Computed values

| Compound | Space group | System | Method | Result |
|---|---|---|---|---|
| Al₃AsP₂ | Imm2, #44 | uniaxial [001] strain of +2% | GFN1-xTB (tight binding) | E(ε) − E(0) 1.732 meV/atom; applied uniaxial stress (σ > 0 for tension) 1.324 GPa |
| indium gallium nitride In₂Ga₃N₅ | R3m, #160 | biaxial ε∥ = +2%, (0001) plane | SevenNet-l3i5+D3(BJ) (machine-learned potential) | E(ε) − E(0) 10.19 meV/atom; average in-plane normal stress (+ tensile, − compressive) 6.007 GPa |
| Pb6SnS7 | R-3 | -2% uniaxial strain along [11-20] | PET-OMAD-S (machine-learned potential) | E(ε) − E(0) 1.322 meV/atom; applied uniaxial stress (σ > 0 for tension) -0.829 GPa |
| W2N | P-31m | -1% biaxial strain in the (0001) plane | DFT (PBE) | E(ε) − E(0) 2.362 meV/atom; average in-plane normal stress (+ tensile, − compressive) -2.832 GPa |
| Sc2S3 | C2/m | +0.5% uniaxial strain along [010] | SevenNet-0+D3(BJ) (machine-learned potential) | E(ε) − E(0) 0.151 meV/atom; applied uniaxial stress (σ > 0 for tension) 0.473 GPa |
| Ni-Fe compound Ni₃Fe | C2/m, #12 | biaxial ε∥ = +1%, (001) plane | EAM (force field) | E(ε) − E(0) 1.410 meV/atom; average in-plane normal stress (+ tensile, − compressive) 1.996 GPa |
| tungsten molybdenum sulfide WMoS₄ | P6̄m2, #187 | +3% equibiaxial strain in (0001), other strain components zero | PET-OMAD-S+D3(BJ) (machine-learned potential) | E(ε) − E(0) 27.88 meV/atom; average in-plane normal stress (+ tensile, − compressive) 8.533 GPa |
| ReO3-type tungstic oxide | - | uniaxial [001] strain of -2% | DFT (PBE) | E(ε) − E(0) 11.63 meV/atom; applied uniaxial stress (σ > 0 for tension) -13.36 GPa |